crystal	case	method	remark	Co 2p3/2 binding energy (referenced to the Fermi level, calibrated to one measured line) [eV]
adsorbate-free Co(0001)	surface Co atom (bonded to 9 Co, and to Cl of the adsorbate; 0.2 Å above the adsorbate-free surface's top heavy atom; one of 3 alike) beside intact adsorbed AlCl3, 1.19 nm⁻² coverage	r2SCAN ΔSCF on r2SCAN+rVV10 geometries	its lab check passed, but had no case like this; its calibration, in a metal, may not carry over; at best metastable, as a reacted form is lower; about the mean of a spin-split line	778.25